First-principles data

Compound & Symmetry & Case & Method & Result \\
\hline
InRh$_3$S$_6$ & #141 & temperature: 300 & Boltzmann equation in PET-MAD, on a structure that the potential relaxed and DFT didn't & average phonon thermal conductivity at room temperature from Boltzmann transport with an ML potential 9.31 W/mK; largest principal value of the lattice thermal conductivity tensor at room temperature (machine learning interatomic potential, phonon BTE) 10.22 W/mK; Boltzmann-transport lattice thermal conductivity κ$_l$ along the poorest-conducting direction at room temperature from a machine-learned force field 7.47 W/mK; max-to-min anisotropy ratio of the phonon thermal conductivity at room temperature from BTE calculations with a machine-learned force field 1.37; isotropic average of κ$_l$ at room temperature in the absence of isotopic disorder (MLFF-based Boltzmann transport calculation) 9.33 W/mK; average phonon linewidth-to-frequency ratio at room temperature from the Boltzmann transport equation with a machine-learned interatomic potential 0.62 % \\
FePtSb$_5$As & #12 & - & r2SCAN & formation energy per atom -0.19 eV atom⁻¹ \\
Hf6MoZn5 & Cmmm & - & r2SCAN & ħω_p (r²SCAN) 2.68 eV; r2SCAN resistivity of a square wire of width 8 nm at room temperature 58.8 μΩ-cm; ρ$_{ph}$(77 K) from Ziman's formula with r2SCAN 10.78 μΩ-cm; τ$_{Drude}$ (300 K, r2SCAN) 11.6 fs; temperature coefficient of the phonon-limited resistivity at room temperature in r2SCAN 0.352 % per K; maximum-to-minimum directional resistivity ratio from the r²SCAN functional 2.19 \\
Pb4Sn2TaAsO13 & Pmn21 & - & r2SCAN & modulus of rigidity 77 GPa; Young's modulus E 195 GPa \\